When a N interstitial in α-quartz SiO2 is calculated with DD-RSH-CAM (remark: a lower state may be missing; a further charge may be stable; this method missed its lab check), the lowest stable charge is -3 e.